Task: estimate the RPBE ΔSCF on r²SCAN+rVV10 geometries result for a C atom (bonded to 3 H and N; one of 6 alike) of intact adsorbed SiH(NMe2)3 on O-precovered Ru(0001) (0.25 ML, hcp sites, 2×2) (coverage 0.99 per nm²) (remark: its lab check passed, but had no case like this; at best metastable, as a reacted form is lower; the hole is probably overscreened in this small cell).
Answer: C 1s core-level binding energy relative to E_F (calibrated against one experimental peak) 286.22 eV

Q: What does r²SCAN+rVV10 give for a C atom (bonded to O and Ru; one of 2 alike) of intact adsorbed tricarbonyl(1,3-cyclohexadiene)ruthenium on clean TiN(100) slab (coverage 0.86 per nm²)?
A: The d(C–O) is 1.18 Å, the d(C–Ru) is 1.88 Å and the Δz above the uppermost heavy atom of the adsorbate-free surface is 2.5 Å.

Q: What does r²SCAN + Boltzmann transport with a constant mean free path give for RhTe2 (space group Pa-3) (r2SCAN structure) (remark: this method missed its lab check)?
A: The 295 K ordinary Hall coeff. (low field, − for electrons, + for holes) is -1.83 ×10⁻¹⁰ m³/C.

Task: estimate the r²SCAN-D4//ωB97X-D3(BJ) result for the gas-phase dissociative ionization e⁻ + WF3(OH) → WF2(OH)⁺ + F + 2 e⁻ (remark: not checked against measurements; a ground state's spin is unsure).
Answer: thermodynamic threshold energy at 0 K 13.15 eV

Q: What does ωB97M-V//r²SCAN+rVV10 give for O3 on amorphous SiO2 with 4.1 Si-CH3 groups/nm² (coverage 0.69 per nm², intact) (remark: not checked against measurements; one small patch, and a learned potential made the glass; at best metastable, as a reacted form is lower in r2SCAN+rVV10)?
A: The adsorption energy, defined as E(adsorbate/surface) − E(surface) − E(free adsorbate) is -0.34 eV.

Q: What does r²SCAN with half a core hole give for an O atom (of a hydroxyl; neighbours Ga at 2.02 Å (which has 5 O), Zn at 2.02 Å (5 O), Ga at 2.08 Å (5 O); H at 0.970 Å; 0.97 Å from the defect) at interstitial H (charge +1; as a hydroxyl; nearest metals Ga at 2.4 Å, Ga at 2.7 Å, Zn at 2.7 Å, Ga at 2.8 Å and Ga at 3.2 Å) in amorphous InGaZnO4 (1 eV broadening, energy scale calibrated to ZnO's measured peak) (remark: such values missed their lab check; a learned potential made the glass; includes a lasting rearrangement of the glass)?
A: The rising-edge energy at 0.25 Mb in the O K-edge absorption spectrum is 534.78 eV, the O K-edge XAS centroid (528–548 eV) is 540.65 eV, the E_peak (O K-edge XAS, peak 1 of 3) is 536.6 eV, the hν at the 2nd of 3 O K-edge absorption maxima is 538.8 eV and the O K-edge photoabsorption peak location (no. 3 of 3) is 542.9 eV.

Q: What does rev-vdW-DF2 give for the reaction HCl* → Cl* + H* on Cu(111) (remark: this method missed its lab check)?
A: The forward barrier E_a,fwd, referenced to the adsorbed reactant is 0.21 eV and the transition-state energy referenced to the vapor-phase reactant is 0.02 eV.

Q: What does LAK on r²SCAN geometries give for an In atom (with a share of the trapped electrons; neighbours O at 2.17, 2.18 and 2.19 Å; nearest metal In at 2.90 Å; 3.46 Å from the defect) at interstitial H (charge -1; as a hydroxyl; nearest metals Ga at 2.4 Å, In at 2.6 Å, In at 2.6 Å, Ga at 2.8 Å and In at 2.9 Å) in amorphous indium gallium oxide with an atomic In:Ga ratio of 2:1 (remark: such values missed their lab check, which had only other elements; a learned potential made the glass; metals trap two of the electrons, and in HSE06 such forms are almost never as stable as charge +1)?
A: The C_Q (e²qQ/h) of ¹¹⁵In is -342 MHz and the electric-field-gradient (EFG) asymmetry η is 0.41.

Q: What does r2SCAN give for interstitial H near the interface of GeO2 on Ge(001) (6.3 Å into the Ge from interface 1, bonded to 2 Ge at charge +1, bonded to 1 Ge at charge -1) (remark: one site in one model; its depth differs with its charge; the same calculation in HSE06 missed its lab check)?
A: The E(+1/-1) − E_V, with E_V of Ge is 0.17 eV.

Task: estimate the HSE06 + one-dimensional multiphonon theory result for a substitutional arsenic impurity at the silicon site in beta-Si3N4 (net spin 1 μB at charge 0 and 0 μB at charge -1, in a metastable form at charge -1) (remark: one charge is never the lowest (negative U); one vibration describes it poorly; depends on where the coupling is taken; such values missed their lab check badly, and real capture can be far faster).
Answer: direct non-radiative multiphonon capture cross-section for electrons at 300 K, defect initially in charge state 0 1.6e-16 cm², direct non-radiative multiphonon capture cross-section for electrons at 150 K, defect initially in charge state 0 1.6e-16 cm², direct non-radiative multiphonon capture cross-section for electrons at 450 K, defect initially in charge state 0 2.2e-16 cm², electron trapping coefficient at 300 K via direct multiphonon emission, trap charge state 0 prior to capture 2.3e-09 cm³/s and thermal activation energy of σ_n near 300 K, electron capture at q = 0 0.01 eV

Q: What does ωB97M-V//ωB97X-D3(BJ) give for gas-phase negative ion formation via e⁻ + MoOClI → MoOCl + I⁻ (remark: not checked against measurements)?
A: The thermodynamic threshold energy at 0 K is 0.06 eV.

Q: What does ωB97M-V/SMD//B3LYP-D4 give for CH3C(O)OOH + Ge(OH)(GeH3)3 → CH3COOH + Ge(OH)(GeH3)2(OGeH3) (in water) (undissociated molecules at 1 mol/L in pure water, no explicit solvent) (remark: checked against only a few measurements)?
A: The ΔG_rxn at 25 °C is -367.2 kJ mol⁻¹ and the E_el(products) − E_el(reactants) is -372.5 kJ mol⁻¹.

Task: estimate the transition-state theory on optB88-vdW//r²SCAN+rVV10 (no better than guessing on published processes) result for the initial uptake of tetrakis(ethylmethylamido)hafnium with no inhibitor on bare C54-TiSi2(001) substrate against an amorphous SiO2 substrate with 4.1 × 10¹⁴ OH/cm² (precursor at 10 Pa) (remark: r2SCAN+rVV10 missed its lab check on sticking probabilities; first steps on ideal surfaces, not a film's selectivity; one patch of a glass that a learned potential made; the slab has a lower form; this approach missed its lab check on selectivity; uptake on SiO2 may be too high; uptake on TiSi2(001) may be too high).
Answer: log10 of the uptake rate ratio, TiSi2(001) versus SiO2, 150 °C 0.0, log10 of the uptake rate ratio, TiSi2(001) versus SiO2, 250 °C 0.0 and log10 of the uptake rate ratio, TiSi2(001) versus SiO2, 350 °C 0.0

Task: estimate the PBEsol + non-self-consistent spin-orbit coupling on rescaled r²SCAN geometries result for a free-standing (110) slab, 0.68 nm thick, of Ir (space group Fm-3m, #225) (5 atomic layers, with 9.5 O atoms/nm² adsorbed in an ordered layer on the top face, 300 K, current along [1-10]) (remark: not checked against measurements).
Answer: width-normalised Sharvin conductance G_Sh/W 10.1 G₀/nm, ballistic Landauer conductance per cross-sectional area G/A 1.16 ×10¹⁵ S/m², area-normalized ballistic conductance relative to bulk 0.595 and CRTA conductivity divided by the bulk value at identical τ 0.307

Q: What does r²SCAN ΔSCF give for a boron interstitial defect in 4H-SiC (space group P63mc, #186) (4H polytype, charge +1, atom: Si with 4 C at 1.84 to 1.94 Å and 1 B at 2.21 Å, 2.2 Å from the defect) (remark: such values missed their lab check; the frozen core may make Si's shifts 10 to 20% too large)?
A: The Si 2p binding energy shift with respect to the corresponding site in the pristine bulk is 1.03 eV, the ΔE_B(Si 2p) relative to the perfect-crystal Si site average is 1.01 eV, the initial-state component of the silicon 2p XPS chemical shift, referenced to the same crystallographic site in the defect-free host is 1.07 eV and the final-state relaxation contribution to the Si 2p BE shift from the perfect-lattice value at the same site is -0.04 eV.

Q: What does PBE0-D3(BJ)//ωB97X-D3(BJ) give for gaseous WF2 (name: tungsten difluoride) (remark: a ground state's spin is unsure)?
A: The electronic energy difference E(quintet) − E(triplet) is 0.05 eV.

Q: What does RPBE on rescaled rev-vdW-DF2 geometries give for Si/Ti-terminated Ti5Si3(0001) with one Ti atom 0.2 Å below the surface replaced by N (N relaxes off the site) (remark: the same calculation in rev-vdW-DF2 missed its lab check on pure metals)?
A: The E_form(N_Ti) with respect to NH3(g) − 3/2 H2(g) and solid Ti is -0.35 eV and the energy of the impurity at this site relative to the same kind of site 5.1 Å deep (negative means more stable here) is -1.62 eV.

Task: estimate the HSE06 result for a-Ga-Zn-O (Ga:Zn = 1:2) containing an H_i defect (remark: a learned potential made the glass; not checked against measurements; the RPA puts such levels lower in energy).
Answer: standard deviation σ of the site-resolved (+1/-1) charge-state transition levels (hydride centers only at charge -1) 0.16 eV

Q: What does LAK on r²SCAN geometries give for an In atom (neighbours O at 2.05, 2.05 and 2.14 Å; nearest metal Zn at 3.34 Å; 1.96 Å from the defect) with the most spin in its sphere at an O vacancy holding one H (charge 0; as H on metal; the missing O was bonded to 2 In and 2 Zn; nearest metals In at 2.0 Å, Zn at 2.0 Å, In at 2.2 Å, Zn at 2.7 Å and Ga at 3.6 Å) in In-Ga-Zn oxide (amorphous, 5:1:6 metal atomic ratio) (remark: a learned potential made the glass; this form is never the stable one in HSE06)?
A: The s-orbital spin population in the atom's PAW sphere is 0.159 electrons, the l = 1 projected spin population in the atom's PAW augmentation sphere is 0.122 electrons and the d spin density integrated over the atom's PAW sphere is -0.009 electrons.

Task: estimate the rev-vdW-DF2 on r²SCAN+rVV10 geometries result for the reaction Si-H + HF → Si-F + H2 of one molecule with one Si-H bond in Si44N62H26 supercell representing amorphous SiN:H with 20 at% H (at one 1.47 Å bond picked as typical, with the attacked Si bonded to H at 1.47, N at 1.72, N at 1.75 and N at 1.85 Å, and the leaving H to 1 Si) (remark: barely checked against measurements; the glass is a bond-switching model; probably about 0.2 eV too low, to judge by coupled cluster on molecules).
Answer: saddle-point energy (isolated molecule + pristine glass taken as zero) 1.23 eV

Q: What does rev-vdW-DF2//r²SCAN+rVV10 give for the reaction HfCl3* + F* → HfFCl3(g) at the added Hf atom (originally bonded to 6 F) on HfF4(100) carrying one additional HfF4 formula unit (1.52 nm² cell) (remark: not checked against measurements)?
A: The etch product desorption energy is 1.21 eV.

Q: What does a mean-field microkinetic model on rev-vdW-DF2 (worse than guessing on published processes) give for thermal ALD of CoSi on Co/Si-terminated CoSi(100) using CoCl2 and then SiH3Cl (doses: 10 Pa for 2 s then 100 Pa for 10 s, with 5 s purges) (remark: this model missed its lab check; growth from the precursor alone may be false; some by-products' volatility is assumed; self-limited growth, off the film's composition; growth may be false, as a reactant would probably just condense)?
A: The net GPC (Co, 200 °C) is 10 atoms/nm² and the net GPC (Si, 200 °C) is 21 atoms/nm².

Q: What does r2SCAN give for a free-standing (001) slab, 0.39 nm thick, of WSi2 (space group I4/mmm, #139) (3 atomic layers, both faces Si-terminated and cut 1.29 Å above the next W layer) (remark: not checked against measurements)?
A: The excess energy with respect to bulk at 0 K is 1.113 eV/atom and the (E − E_bulk)/A at 0 K (A the nominal surface area) is 2.59 J m⁻².

Task: estimate the PBE0-D3(BJ)//ωB97X-D3(BJ) result for the gas-phase ion-pair formation e⁻ + AlClBr2 → AlBr2⁺ + Cl⁻ + e⁻ (remark: not checked against measurements).
Answer: thermodynamic threshold energy at 0 K 8.88 eV